DFT results

We ran r2SCAN on Mg2Si2PSbAs2 [C2] (remark: doubtful) and found that its static permittivity is 11.
We ran r2SCAN on Mg4SrAsP7 [P1, #1] (remark: doubtful) and found that its static permittivity is 23.
We ran PBEsol on PbTiF6 [Fm-3m] and found that its static permittivity is 13.
We ran r2SCAN on ThCdK2S4 [P2/m, #10] and found that its static permittivity is 14.